First-principles data

* a-HfO2 (6.7 OH/nm²), inhibitor layer of FC6H4NH2 (bound by FC6H4NH2 + OH* → C6H5NF* + H2O), 1.19 nm² cell: HSE06-D3(BJ)//r2SCAN+rVV10 (remark: r2SCAN+rVV10 missed its lab check on layers' densities and losses; one patch of a glass that a learned potential made) areal density at saturation (limit: no sites left, or further molecules bound more than 0.5 eV less strongly than the first) 3.3 molecules per nm²